First-principles data

With r²SCAN, we obtain for Ta5Pt (C2/m) a wavenumber of the lowest-lying optical phonon at the Brillouin zone centre (negative if imaginary) of 100.1 cm⁻¹.

With HSE, we obtain for K4Be4AsP3 (Imm2, #44) a wavenumber of the lowest-lying optical phonon at the Brillouin zone centre (negative if imaginary) of 79.60 cm⁻¹.

Calculations on Cs2Te5 (C2/m, #12) with GGA-PBEsol yield a wavenumber of the lowest-lying optical phonon at the Brillouin zone centre (negative if imaginary) of 42.89 cm⁻¹, an average lattice thermal conductivity at 300 K of 0.671 W m-1 K-1 and an average κ_L at 300 K (isotopically pure) of 0.674 W m-1 K-1.

Calculations on rutile SnO2 (under biaxial strain of -1.2% in the (100) plane) with rigid-ion Morse (force field) yield a wavenumber of the lowest-lying optical phonon at the Brillouin zone centre (negative if imaginary) of 168.1 cm⁻¹.

Calculations on HfNb2N3 (P-6m2, #187) with GGA-PBEsol yield a wavenumber of the lowest-lying optical phonon at the Brillouin zone centre (negative if imaginary) of 68.75 cm⁻¹, a phonon-limited basal-plane resistivity at 300 K of 25.84 micro-ohm cm, a ρ_c (phonon-limited, 300 K) of 42.27 micro-ohm cm, a λ_e-ph of 0.325 and an electronic mean free path ℓ at 300 K of 7.592 nm.

Calculations on CoPdAg2In (P3m1, #156) (under biaxial strain of +2.4% in the (0001) plane) with MACE-MPA-0 (machine-learned potential) yield a wavenumber of the lowest-lying optical phonon at the Brillouin zone centre (negative if imaginary) of 68.33 cm⁻¹.

With HSE, we obtain for Sc2YAl2N5 (R3m) (+3% biaxial strain in the (0001) plane, other dimensions held) a wavenumber of the lowest-lying optical phonon at the Brillouin zone centre (negative if imaginary) of 79.80 cm⁻¹.

Calculations on In3AlSb2As2 (C2, #5) with HSE yield a wavenumber of the lowest-lying optical phonon at the Brillouin zone centre (negative if imaginary) of 53.57 cm⁻¹.

Calculations on MgZn3Se2STe (Cm, #8) with r²SCAN yield a wavenumber of the lowest-lying optical phonon at the Brillouin zone centre (negative if imaginary) of 67.92 cm⁻¹.

Calculations on VGeAs (I4mm) (on the lattice of NbGeAs) with HSE (remark: doubtful: the run may have ended in a false, metastable or unconverged electronic or spin state) yield a wavenumber of the lowest-lying optical phonon at the Brillouin zone centre (negative if imaginary) of 116.4 cm⁻¹.

With PET-OMAD-S (machine-learned potential), we obtain for MgBe3Se3Te (Pmm2) a wavenumber of the lowest-lying optical phonon at the Brillouin zone centre (negative if imaginary) of 66.61 cm⁻¹.

Calculations on CsMg4PAs2 (P4/mmm) (+1% biaxial strain in the (100) plane) with GGA-PBEsol yield a wavenumber of the lowest-lying optical phonon at the Brillouin zone centre (negative if imaginary) of 37.95 cm⁻¹.

Calculations on CGe8Si3 (P3m1, #156) with HSE yield a wavenumber of the lowest-lying optical phonon at the Brillouin zone centre (negative if imaginary) of 43.81 cm⁻¹.

With GGA-PBEsol, we obtain for Cu2Te2S (C2/m, #12) (under biaxial strain of -1.5% in the (001) plane) a wavenumber of the lowest-lying optical phonon at the Brillouin zone centre (negative if imaginary) of 34.48 cm⁻¹.

With DFT-LDA, we obtain for ordered LiMg0.5Zn0.5 (Fm-3m, #225) a wavenumber of the lowest-lying optical phonon at the Brillouin zone centre (negative if imaginary) of 145.2 cm⁻¹.

Calculations on TaW3Rh2 (Cmmm, #65) with PET-OMat-S (machine-learned potential) yield a wavenumber of the lowest-lying optical phonon at the Brillouin zone centre (negative if imaginary) of 52.98 cm⁻¹.

Calculations on LiAlS2 (I-42d, #122) with PET-OMat-S+D3(BJ) (machine-learned potential) yield a wavenumber of the lowest-lying optical phonon at the Brillouin zone centre (negative if imaginary) of 131.2 cm⁻¹.

With GGA-PBEsol, we obtain for Rb2NaLiS2 (P-4m2, #115) a wavenumber of the lowest-lying optical phonon at the Brillouin zone centre (negative if imaginary) of 64.92 cm⁻¹, an average high-frequency dielectric constant of 3.755, a static refractive index n(0) averaged over directions of 1.938 and a signed birefringence (n_ε − n_ω) of -0.012.

Calculations on Nb5Cr (Cmmm) (at 10 GPa) with GGA-PBEsol yield a wavenumber of the lowest-lying optical phonon at the Brillouin zone centre (negative if imaginary) of 129.4 cm⁻¹.

With HSEsol, we obtain for ZnZrRuRh (F-43m, #216) a wavenumber of the lowest-lying optical phonon at the Brillouin zone centre (negative if imaginary) of 185.2 cm⁻¹.

Calculations on hexagonal-diamond Ge ([0001]–[11-20] shear strain: +3%) with MACE-MPA-0+D3(BJ) (machine-learned potential) yield a wavenumber of the lowest-lying optical phonon at the Brillouin zone centre (negative if imaginary) of 73.35 cm⁻¹.

Calculations on scheelite CaWO4 ([110]–[001] shear strain: +1.12%) with r²SCAN yield a wavenumber of the lowest-lying optical phonon at the Brillouin zone centre (negative if imaginary) of 84.76 cm⁻¹.

Calculations on KNaAl2Si2 (P4mm, #99) with PET-OMat-S (machine-learned potential) yield a wavenumber of the lowest-lying optical phonon at the Brillouin zone centre (negative if imaginary) of 86.41 cm⁻¹.

Calculations on Ta3Ge2Sn (P3m1, #156) with PET-OMat-S (machine-learned potential) yield a wavenumber of the lowest-lying optical phonon at the Brillouin zone centre (negative if imaginary) of 20.27 cm⁻¹.